Simulation summary

Calculations on WRh3(001) (Pmmn, orthorhombic) (4.7 Å film) with PBEsol yield a DOS within ~0.2 eV of E_F of 1.477 states/eV per atom.

Calculations on Zn at the Mg position in Mg2CuAlSe4 (I-42m, tetragonal) (1 in 8) with PET-MAD-S 1.6 (machine-learned potential) yield an energy of substitution of 1.20 eV.

Calculations on Zr2GaS4 (P2/m) with PBEsol yield a cell parameter a of 6.173 Å, a b of 3.558 Å, a unit-cell parameter c of 7.197 Å, a density of 3.998 g/cc, a mean nearest-neighbour distance of 2.601 Å and a mean separation ⟨d⟩ between sulfur and its 4 closest neighbors of 2.646 Å.

With rev-vdW-DF2, we obtain for a 2D form of Pt3PdSe8 (R-3m, rhombohedral) (1 layer) a cleaving energy of 0.34 J m-2.